Simulation summary

## SnSi6 (C2/m), neutral Si vacancy (site 4 of 6), 42-atom cell, Sn-rich
MACE-MPA-0 (machine-learned potential) results
E_form: 2.85 eV